Calculated properties

DD-r2SCAN run on HfZrO4 [Pc], Mg on Hf's site next to interstitial H, net spin 1 μB at charge 0 and 0 μB at charge -1, in a metastable form at charge 0 (remark: one charge is never the lowest (negative U); the host also self-traps holes; from an extrapolated curve; such barriers missed their lab check, and real ones can be far lower) finished: classical capture barrier from the configuration-coordinate curves (hole capture at charge -1) = 0.01 eV, Marcus capture barrier (hole capture at charge -1) = 0.04 eV
RPBE run on copper at the coincidence-lattice interface between Mo(110) and the N-terminated (000-1) face of wurtzite-structure AlN, 0.84 nm² of interface per solute atom, surface cell ratio 6:5, relative rotation 19.5°, residual AlN strain 1.4% / -0.6% (remark: not checked against measurements; an idealized interface, with no sites tried inside the AlN) finished: segregation energy from a substitutional site in bulk Mo (negative if bound) (most stable site) = -0.86 eV
HSE06-D3(BJ) run on α-cristobalite SiO2(101) surface with 4.9 single silanol groups per nm², band of the Hf-Cl stretch of Cl bonded to Hf (2 modes per cell) at the reacting site after the step O-HfCl3* + H2O2 → O-HfCl2(OOH)* + HCl (earlier: HfCl4 binds at O-H and loses Cl as HCl), 1.6 nm² per periodic cell (remark: such values missed their lab check in r2SCAN+rVV10; the product may have lower forms; less sure, as it couples to atoms that were held) finished: harmonic wavenumber (intensity-weighted mean) = 356 cm-1
r2SCAN run on a C dangling bond (backed by three Si) near the interface of SiO2 on the polar faces of 4H-SiC, 0.8 Å into the 4H-SiC from interface 2, the C face, (000-1), of 4H-SiC against SiO2, total charge +1, reaction: C-H → bare C + H in a nearby bond (remark: one path at one site in one model; the products have a lower arrangement; the same calculation in HSE06 missed its lab check) finished: reverse barrier = 0.58 eV